gaseous IrI(CO)⁺, doublet, cation of: carbonyliodoiridium by ωB97X-D3(BJ) -> iridium–iodine distance 2.411 Å, iridium–carbon distance 1.821 Å, C–Ir–I angle 94 degrees
gaseous IrI(CO)3⁺, doublet, cation of: tricarbonyliodoiridium by ωB97X-D3(BJ) -> iridium–iodine distance 2.536 Å, shortest Ir–C bond length (central atom to ligand) 1.943 Å, largest Ir–C separation between centre and ligand 1.975 Å, smallest angle between two Ir–C bonds at the same Ir atom 93 degrees, largest C–Ir–C bond angle 175 degrees, C-Ir-I bond angle (min.) 87 degrees
gaseous IrI, name: iridium monoiodide by ωB97X-D3(BJ) -> iridium–iodine distance 2.461 Å
the gas-phase protolysis IrCp(CO)2 + HI → IrI(CO)2 + CpH by ωB97X-D3(BJ) -> length of the newly formed Ir–I bond in the first product 2.52 Å, first-product Mayer bond order for the newly created Ir–I bond 1.04, Hirshfeld atomic charge of iridium in product 1 0.05 e, interatomic distance R(H-C) of the newly created bond in the second product 1.11 Å, Mayer bond order (MBO) of the newly formed H–C bond in the second product 0.92